## adsorbed IrF on Ir(111) with preadsorbed I at 2.9 atoms/nm², cell cross-section 1.03 nm^2
rev-vdW-DF2 results
d_min(Ir_ads-Ir_surf): 2.46 Å
r(Ir–F) within the adsorbate: 1.90 Å